Calculated properties

| crystal | symmetry | theory | donor level depth EC − ED (hydrogenic model) [meV] | effective Bohr radius of a hydrogenic donor [Å] | effective static dielectric constant seen by a point charge |
|---|---|---|---|---|---|
| ZnMg3S4 | P-43m | r²SCAN | 88.4 | 12.0 | 6.8 |